Relaxed structures from a DFT study of B on Ga's site at the As core of the 90° Shockley partial in GaAs (F-43m)

They can include metastable forms and reference structures, such as a clean host or a free molecule. Learned potentials proposed many of the starting structures, and made any amorphous part.

The defect in the dipole's cell (As288BGa287), relaxed in r2SCAN:
576
Lattice="19.6274 -19.6999 0.0151 21.968 19.6999 -0.0305 0 0 16.0337" pbc="T T T"
As 15.684 -13.527 0.009
Ga 18.005 -12.707 0.01
As 11.008 -10.245 0.012
As 17.973 -10.249 0.007
As 20.326 -6.977 0.006
As 27.193 -6.992 -0.002
Ga 22.641 -6.155 0.002
Ga 29.499 -6.205 0.018
Ga 8.598 -6.111 0.017
Ga 15.709 -6.14 0
As 8.503 -3.655 0.017
As 22.764 -3.695 -0.001
As 29.558 -3.746 0.011
Ga 3.809 -2.861 0.015
Ga 25.082 -2.864 -0.006
Ga 1.104 0.422 0.021
As 35.447 2.83 0.003
As 21.144 2.861 -0.007
As 14.358 2.998 -0.01
Ga 16.643 3.742 -0.001
Ga 23.473 3.704 -0.008
Ga 37.759 3.716 -0.012
As 30.61 6.111 0.029
As 16.71 6.179 0.006
As 23.584 6.16 -0.003
Ga 19.003 6.986 -0.002
Ga 25.914 6.977 0.001
Ga 32.95 6.966 -0.004
As 12.125 9.408 -0.012
As 19.021 9.434 0.003
As 25.951 9.438 -0.002
Ga 14.423 10.199 0.027
Ga 21.319 10.263 -0.006
Ga 28.278 10.265 0.01
As 21.279 12.719 -0.01
As 28.248 12.729 -0.006
Ga 16.684 13.462 -0.01
Ga 23.582 13.545 -0.012
As 23.471 16.001 -0.022
Ga 18.846 16.8 -0.021
As 3.443 -0.41 0.077
Ga 7.906 0.402 0.057
Ga 30.591 3.625 0.083
As 14.401 12.64 0.068
Ga 31.868 -3.017 0.214
Ga 13.889 0.615 0.268
As 32.428 -0.627 0.722
Ga 11.643 0.608 1.302
As 34.721 -0.617 1.741
As 12.246 -3.567 1.85
Ga 12.184 -6.049 1.941
As 28.791 -0.475 1.948
Ga 24.329 0.426 1.931
As 10.966 2.931 1.895
Ga 8.691 7.013 1.941
As 16.981 -16.814 2.011
Ga 19.285 -15.98 2.016
As 19.171 -13.529 2.011
As 26.032 -13.498 1.982
Ga 14.477 -12.742 2.015
Ga 21.474 -12.702 2.001
As 14.475 -10.26 2.008
As 21.426 -10.251 1.967
As 28.276 -10.255 1.977
Ga 30.593 -9.512 1.996
Ga 9.834 -9.384 2.023
Ga 16.808 -9.431 2.014
Ga 23.728 -9.435 1.998
As 30.599 -7.084 2.007
As 16.843 -6.965 2.019
As 23.767 -6.982 2.004
As 9.833 -6.893 2.015
Ga 19.18 -6.158 2.013
Ga 26.07 -6.175 2.001
As 5.023 -3.664 2.027
As 19.311 -3.7 2.015
As 26.166 -3.718 1.998
Ga 35.102 -3.037 2.007
Ga 21.646 -2.861 2
Ga 28.469 -2.932 2.012
Ga 14.69 -2.811 1.976
As 21.975 -0.413 1.983
Ga 17.508 0.392 2.023
Ga 39.27 0.433 1.971
As 4.224 2.895 1.988
As 17.721 2.853 2
As 24.64 2.873 1.986
Ga 34.157 3.578 2.008
Ga 20.021 3.691 2.001
Ga 27.012 3.672 1.997
Ga 6.484 3.761 1.957
Ga 13.21 3.817 1.969
As 20.129 6.148 2.002
As 27.094 6.142 1.999
As 34.105 6.078 1.994
As 13.266 6.236 2.003
Ga 29.443 6.949 2.039
Ga 15.572 6.976 2.011
Ga 22.437 6.985 2.002
As 15.575 9.414 2.028
As 22.474 9.444 2.001
As 29.476 9.436 2.011
Ga 17.865 10.236 2.009
Ga 24.79 10.273 2.002
As 17.829 12.685 2.007
As 24.762 12.734 1.996
Ga 20.114 13.523 1.996
Ga 27.08 13.574 2.002
As 20.002 15.977 1.983
Ga 22.282 16.819 1.98
As 21.955 19.277 1.984
Ga 32.885 -6.307 2.114
Ga 7.344 -2.784 2.064
As 15.213 -0.402 2.058
Ga 4.639 0.44 2.06
As 31.71 2.774 2.137
As 32.851 -3.874 2.238
As 7.024 -0.33 2.201
Ga 31.035 0.399 2.453
As 11.757 -0.361 3.633
Ga 11.196 -2.75 3.912
As 38.072 -0.43 3.914
Ga 27.647 0.407 3.903
Ga 35.69 0.415 3.879
Ga 9.85 3.805 3.922
As 9.833 6.237 3.94
As 20.437 -16.819 4.018
Ga 22.726 -15.981 4.02
As 15.678 -13.542 4.015
As 22.609 -13.531 4.013
Ga 18.001 -12.718 4.014
Ga 24.902 -12.718 4.006
As 10.989 -10.258 4.026
As 17.975 -10.26 4.013
As 24.848 -10.272 4.007
Ga 27.144 -9.479 3.997
Ga 13.312 -9.384 4.005
Ga 20.292 -9.442 4.011
As 20.331 -6.987 4.01
As 27.153 -7.045 4.005
As 13.328 -6.896 3.983
Ga 29.462 -6.336 4.011
Ga 22.643 -6.154 4.007
Ga 15.684 -6.109 4.021
Ga 8.677 -5.996 4.027
As 29.458 -3.92 4.001
As 36.233 -3.77 4.031
As 22.762 -3.699 4.002
As 15.782 -3.644 4.029
As 8.701 -3.487 4.03
Ga 3.784 -2.866 4.019
Ga 18.165 -2.855 4.017
Ga 25.075 -2.875 3.998
As 3.442 -0.408 4.018
As 25.349 -0.422 3.973
Ga 1.123 0.427 3.995
Ga 14.057 0.392 4.047
Ga 20.876 0.416 4.022
As 28.151 2.831 4.025
As 14.285 2.865 3.956
As 21.158 2.868 4.003
As 35.415 2.858 3.996
As 7.564 3.005 3.989
Ga 16.584 3.667 4.001
Ga 23.489 3.702 3.995
Ga 37.754 3.7 3.978
As 16.682 6.126 4.012
As 23.6 6.164 4
Ga 32.946 6.949 4.008
Ga 12.127 7.015 4.002
Ga 18.98 6.954 4.006
Ga 25.931 6.99 4.002
As 12.107 9.443 4.009
As 19.01 9.409 4.007
As 25.978 9.46 4.001
Ga 14.423 10.188 4.038
Ga 21.308 10.249 4.005
Ga 28.313 10.305 4.01
As 21.271 12.706 4
As 28.31 12.79 3.999
Ga 16.683 13.478 4.019
Ga 23.573 13.536 3.996
As 23.455 15.992 3.987
Ga 18.847 16.817 3.98
As 18.529 -0.414 4.074
Ga 30.572 3.615 4.132
As 30.601 6.101 4.073
As 14.416 12.619 4.079
Ga 31.667 -3.045 4.243
Ga 8.065 0.615 4.287
As 31.154 -0.639 4.77
Ga 10.306 0.601 5.323
As 28.851 -0.622 5.762
As 34.775 -0.48 5.928
Ga 39.248 0.421 5.928
As 10.936 2.925 5.902
As 16.958 -16.823 6.016
Ga 19.27 -15.992 6.02
As 19.161 -13.538 6.022
As 26.03 -13.495 6.03
Ga 14.513 -12.7 6.02
Ga 21.467 -12.711 6.027
As 28.279 -10.257 6.013
As 14.494 -10.233 6.007
Ga 30.587 -9.487 6.035
Ga 9.835 -9.389 6.036
Ga 16.823 -9.422 6.014
Ga 23.72 -9.446 6.017
As 30.596 -7.056 6.04
As 16.857 -6.964 6.01
As 23.753 -6.996 6.013
As 9.833 -6.898 6.03
Ga 19.191 -6.158 6.012
Ga 26.056 -6.204 6.011
Ga 12.18 -6.051 6.009
As 26.126 -3.757 6.011
As 4.998 -3.694 6.013
As 19.322 -3.705 6.009
As 12.233 -3.564 6.006
Ga 28.425 -3.027 5.986
Ga 21.655 -2.867 6.01
Ga 35.075 -2.945 6.018
Ga 7.304 -2.804 6.013
As 21.991 -0.421 6.018
Ga 24.307 0.437 5.998
As 17.7 2.85 6.015
As 4.22 2.901 6.023
As 24.623 2.883 6.009
Ga 13.229 3.71 5.968
Ga 20.015 3.679 6.006
Ga 26.979 3.701 6.003
Ga 34.236 3.693 6.039
Ga 6.49 3.764 6.02
As 20.124 6.141 6.01
As 13.252 6.16 5.989
As 27.083 6.162 6.015
As 34.159 6.156 6.012
Ga 8.697 7.004 5.965
Ga 15.552 6.95 6.015
Ga 22.435 6.973 6.005
As 15.568 9.394 6.036
As 22.471 9.433 6.006
As 29.47 9.454 6.026
Ga 17.863 10.216 6.01
Ga 24.787 10.258 6.004
As 17.836 12.664 6.01
As 24.752 12.718 5.999
Ga 20.114 13.528 6.001
Ga 27.068 13.551 5.996
As 20.003 15.987 5.989
Ga 22.285 16.829 5.99
As 21.973 19.289 5.965
As 21.418 -10.258 6.057
Ga 32.893 -6.295 6.093
Ga 14.646 -2.783 6.058
As 6.744 -0.393 6.093
Ga 4.463 0.432 6.059
Ga 17.333 0.401 6.078
Ga 29.427 6.977 6.051
As 32.864 -3.86 6.173
As 14.935 -0.335 6.198
As 31.91 2.826 6.152
Ga 32.55 0.443 6.46
As 10.196 -0.385 7.634
Ga 10.816 -2.772 7.911
As 25.508 -0.422 7.939
Ga 27.9 0.419 7.898
Ga 35.928 0.393 7.883
Ga 9.87 3.771 7.924
As 20.429 -16.819 8.027
Ga 22.709 -15.961 8.043
As 15.683 -13.527 8.028
Ga 18.005 -12.707 8.028
Ga 24.891 -12.67 8.023
As 11.008 -10.246 8.047
As 17.974 -10.249 8.025
As 24.823 -10.23 8.05
Ga 13.353 -9.412 8.032
Ga 27.142 -9.439 8.022
As 20.327 -6.978 8.022
As 27.193 -6.991 8.018
As 13.362 -6.941 7.993
Ga 22.642 -6.155 8.02
Ga 29.499 -6.205 8.037
Ga 8.598 -6.111 8.034
Ga 15.709 -6.141 8.018
As 36.225 -3.795 8.005
As 8.503 -3.655 8.033
As 15.837 -3.688 8.015
As 22.765 -3.695 8.018
As 29.558 -3.746 8.03
Ga 3.809 -2.861 8.03
Ga 18.206 -2.905 8.036
Ga 25.082 -2.864 8.009
As 18.542 -0.453 8.027
As 38.224 -0.434 7.967
Ga 1.104 0.421 8.038
Ga 20.857 0.41 8.005
As 35.447 2.83 8.021
As 7.625 2.883 7.997
As 21.144 2.861 8.015
As 28.189 2.859 7.984
As 14.358 2.998 8.006
Ga 16.643 3.742 8.016
Ga 23.473 3.704 8.012
Ga 37.758 3.716 8.004
As 30.611 6.11 8.05
As 9.835 6.205 7.96
As 16.71 6.179 8.021
As 23.584 6.16 8.015
Ga 12.134 6.976 7.991
Ga 19.003 6.986 8.014
Ga 25.914 6.977 8.019
Ga 32.95 6.966 8.021
As 12.125 9.408 8.002
As 19.021 9.434 8.018
As 25.951 9.438 8.016
Ga 14.424 10.199 8.041
Ga 21.319 10.263 8.01
Ga 28.278 10.265 8.028
As 21.279 12.719 8.007
As 28.248 12.729 8.011
Ga 16.684 13.462 8.007
Ga 23.582 13.545 8.004
As 23.472 16.001 7.994
Ga 18.846 16.8 7.997
As 22.597 -13.49 8.058
Ga 20.285 -9.429 8.1
As 3.443 -0.41 8.094
Ga 7.906 0.402 8.073
Ga 30.591 3.624 8.104
As 14.401 12.64 8.084
Ga 31.869 -3.017 8.233
Ga 13.889 0.615 8.285
As 32.428 -0.626 8.742
Ga 11.643 0.608 9.317
As 34.722 -0.611 9.762
As 12.243 -3.565 9.868
As 10.968 2.93 9.909
As 16.985 -16.809 10.027
Ga 19.289 -15.981 10.032
As 19.172 -13.53 10.028
As 26.041 -13.503 10.004
Ga 14.491 -12.73 10.039
As 14.53 -10.251 10.049
As 28.297 -10.259 10.005
Ga 30.608 -9.511 10.016
Ga 9.829 -9.384 10.048
As 30.603 -7.083 10.024
As 16.845 -6.964 10.037
As 23.767 -6.983 10.022
As 9.832 -6.892 10.033
Ga 26.071 -6.176 10.02
Ga 12.183 -6.046 9.961
As 5.023 -3.666 10.043
As 26.163 -3.72 10.014
Ga 35.103 -3.033 10.026
Ga 21.643 -2.877 10.026
Ga 28.467 -2.932 10.031
Ga 14.687 -2.81 9.997
As 28.79 -0.475 9.966
As 21.975 -0.425 10.005
Ga 17.505 0.398 10.05
Ga 24.327 0.419 9.952
Ga 39.271 0.436 9.989
As 4.234 2.88 10.015
As 17.718 2.858 10.021
As 24.639 2.868 10.005
Ga 34.164 3.584 10.028
Ga 20.02 3.692 10.02
Ga 27.011 3.67 10.015
Ga 6.49 3.757 9.977
Ga 13.211 3.817 9.984
As 20.128 6.149 10.019
As 27.092 6.14 10.018
As 34.117 6.085 10.015
As 13.268 6.236 10.017
Ga 8.699 7.009 9.961
Ga 15.573 6.978 10.026
Ga 22.435 6.985 10.019
As 15.577 9.415 10.041
As 22.472 9.444 10.017
As 29.472 9.436 10.032
Ga 17.867 10.237 10.024
Ga 24.788 10.273 10.018
As 17.829 12.685 10.023
As 24.761 12.734 10.012
Ga 20.114 13.523 10.012
Ga 27.079 13.573 10.018
As 20.003 15.977 10
Ga 22.282 16.819 9.997
As 21.956 19.276 10.001
Ga 21.447 -12.645 10.075
Ga 16.888 -9.424 10.067
Ga 23.67 -9.428 10.072
Ga 32.888 -6.305 10.131
Ga 19.2 -6.232 10.064
As 19.323 -3.753 10.057
Ga 7.344 -2.787 10.08
As 15.212 -0.401 10.077
Ga 4.644 0.429 10.08
Ga 29.441 6.948 10.058
As 7.027 -0.334 10.218
As 31.715 2.775 10.156
As 21.309 -10.163 10.253
As 32.853 -3.873 10.256
Ga 31.034 0.4 10.471
As 11.754 -0.36 11.649
Ga 11.193 -2.748 11.929
As 38.076 -0.427 11.93
Ga 27.639 0.398 11.92
Ga 35.7 0.432 11.897
Ga 9.856 3.8 11.939
As 20.439 -16.821 12.034
Ga 22.729 -15.99 12.037
As 15.725 -13.494 12.031
As 22.616 -13.539 12.03
Ga 18.063 -12.652 12.031
Ga 24.907 -12.72 12.023
As 10.999 -10.256 12.043
As 24.863 -10.275 12.024
As 18.245 -10.163 12.03
Ga 27.157 -9.479 12.014
Ga 13.327 -9.385 12.022
B 20.296 -9.44 12.028
As 20.32 -7.269 12.027
As 27.157 -7.045 12.022
As 13.329 -6.896 12
Ga 29.465 -6.336 12.028
Ga 22.595 -6.236 12.024
Ga 15.686 -6.109 12.037
Ga 8.676 -5.996 12.044
As 29.459 -3.92 12.018
As 22.736 -3.758 12.019
As 36.235 -3.768 12.048
As 15.782 -3.645 12.046
As 8.7 -3.489 12.047
Ga 3.783 -2.873 12.035
Ga 18.17 -2.869 12.034
Ga 25.053 -2.906 12.015
As 3.441 -0.417 12.034
As 25.34 -0.443 11.99
Ga 1.125 0.423 12.011
Ga 20.875 0.412 12.039
As 28.149 2.824 12.042
As 14.284 2.867 11.973
As 21.156 2.865 12.02
As 35.437 2.881 12.013
As 7.571 3 12.005
Ga 16.581 3.675 12.018
Ga 23.487 3.7 12.012
Ga 37.78 3.736 11.995
As 16.68 6.132 12.028
As 9.843 6.232 11.957
As 23.598 6.163 12.017
Ga 12.134 7.014 12.019
Ga 18.979 6.956 12.022
Ga 25.928 6.989 12.018
Ga 32.949 6.951 12.025
As 12.121 9.442 12.026
As 19.009 9.41 12.023
As 25.973 9.459 12.018
Ga 21.307 10.249 12.021
Ga 28.306 10.305 12.027
As 21.27 12.705 12.016
As 28.308 12.789 12.016
Ga 16.686 13.479 12.035
Ga 23.572 13.534 12.013
As 23.454 15.989 12.003
Ga 18.849 16.819 11.997
As 18.529 -0.423 12.091
Ga 14.054 0.393 12.063
Ga 30.572 3.614 12.149
As 30.603 6.101 12.09
Ga 14.433 10.189 12.055
As 14.42 12.62 12.095
Ga 31.667 -3.043 12.26
Ga 8.067 0.61 12.304
As 31.153 -0.638 12.788
Ga 10.307 0.599 13.343
As 21.302 -10.169 13.806
As 28.85 -0.624 13.78
As 34.777 -0.474 13.94
Ga 39.249 0.425 13.944
As 10.938 2.923 13.921
As 16.962 -16.817 14.033
Ga 19.275 -15.993 14.036
As 19.163 -13.537 14.039
As 26.039 -13.501 14.042
Ga 14.527 -12.689 14.029
Ga 21.44 -12.653 13.987
As 28.299 -10.261 14.018
As 14.548 -10.225 13.999
Ga 30.602 -9.486 14.048
Ga 9.829 -9.388 14.045
Ga 16.903 -9.416 13.995
Ga 23.662 -9.439 13.978
As 16.858 -6.964 14.026
As 23.753 -6.996 14.03
As 9.832 -6.897 14.045
Ga 19.21 -6.232 13.994
Ga 26.057 -6.205 14.026
Ga 12.179 -6.049 14.023
As 19.333 -3.757 14.001
As 26.123 -3.76 14.028
As 4.998 -3.696 14.032
As 12.23 -3.563 14.021
Ga 28.422 -3.028 14.002
Ga 21.652 -2.883 14.018
Ga 35.077 -2.941 14.033
Ga 7.305 -2.807 14.031
As 21.99 -0.433 14.03
Ga 24.306 0.431 14.011
As 4.23 2.886 14.03
As 17.697 2.854 14.027
As 24.622 2.878 14.024
Ga 13.23 3.71 13.986
Ga 20.013 3.681 14.02
Ga 26.978 3.698 14.017
Ga 6.497 3.759 14.034
As 20.123 6.142 14.026
As 13.254 6.16 14.008
As 27.081 6.16 14.03
As 34.17 6.163 14.025
Ga 8.705 7 13.979
Ga 15.553 6.952 14.034
Ga 22.434 6.973 14.021
As 22.469 9.433 14.023
As 29.466 9.454 14.039
Ga 17.865 10.217 14.029
Ga 24.785 10.258 14.022
As 17.837 12.664 14.027
As 24.751 12.717 14.016
Ga 20.114 13.528 14.019
Ga 27.067 13.55 14.014
As 20.004 15.987 14.006
Ga 22.286 16.828 14.007
As 21.973 19.289 13.982
As 30.6 -7.056 14.056
Ga 32.896 -6.293 14.109
Ga 14.643 -2.783 14.071
As 6.746 -0.397 14.111
Ga 4.466 0.42 14.072
Ga 17.329 0.407 14.086
Ga 34.244 3.7 14.053
Ga 29.425 6.977 14.065
As 15.57 9.395 14.056
As 32.866 -3.857 14.189
As 14.933 -0.334 14.213
As 31.916 2.83 14.167
Ga 32.551 0.446 14.475
As 10.197 -0.386 15.653
Ga 10.816 -2.772 15.929
Ga 27.9 0.419 15.914
Ga 35.928 0.393 15.899
Ga 9.87 3.771 15.942
As 20.429 -16.818 16.043
Ga 22.709 -15.961 16.027
As 22.597 -13.49 16.005
Ga 24.891 -12.671 16.026
As 24.823 -10.23 15.999
Ga 13.353 -9.412 16.013
Ga 20.284 -9.429 15.962
Ga 27.142 -9.439 16.005
As 13.362 -6.941 16.004
As 36.225 -3.795 16.02
As 15.837 -3.688 16.025
Ga 18.206 -2.906 16.015
As 18.542 -0.452 16.023
As 25.508 -0.422 15.955
As 38.224 -0.434 15.981
Ga 20.857 0.41 16.012
As 7.625 2.883 16.016
As 28.189 2.859 15.999
As 9.835 6.205 15.979
Ga 12.134 6.976 16.01
